DFT results

[PBEsol] Ta7VC8 (P-1), neutral C vacancy (site 1 of 4), 32-atom cell, from the pure elements: formation enthalpy = 0.6 eV
[rev-vdW-DF2] ordered GaSe0.5S0.5 (R3m, rhombohedral), two-dimensional crystal, 2-layer: conduction-band effective mass = 0.18 m_e
[r2SCAN+D4] AlPS4 (C2/m, monoclinic), two-dimensional crystal, 3-layer: directionally averaged hole effective mass (harmonic mean) = 1.024 m_e
[PBEsol] Cs2AgCuBr6 (I4/mmm), (100) surface, 3.7 Å film: E_vac − E_CBM = 5.7 eV
[PBEsol+D3(BJ)] RbLiSnCl6 (P312), (11-20) surface, 9.7 Å film: E_vac − E_CBM = 5.1 eV
[PBEsol] Fe2ZnAl (I4/mmm, tetragonal): lattice constant a = 3.618 Å, length of lattice vector c = 7.403 Å
[r2SCAN+rVV10] Te2O3F2 (P-1, triclinic), two-dimensional crystal, 2-layer: cleavage energy Ecl = 0.6 J/m²
[HISS] BaCuCoF6 (C2, monoclinic): net spin moment = 0.4 μB/atom